Computed values

euclase (BeAlSiO4(OH)) / r2SCAN meta-GGA / bulk-to-shear modulus ratio 1.57 / P-wave velocity VP 9.72 km s⁻¹ / sound velocity vT (shear mode) 5.70 km s⁻¹ / average sound velocity 6.32 km s⁻¹ / characteristic Debye temperature Θ 917 K / amorphous limit of the lattice thermal conductivity 2.8 W/(m·K)
LiSbAt4 (C2/m) / r2SCAN+rVV10 / average Bader volume per Li atom 4.3 Å³ / average Bader volume per Sb atom 25.1 Å³ / average Bader volume per At atom 50.7 Å³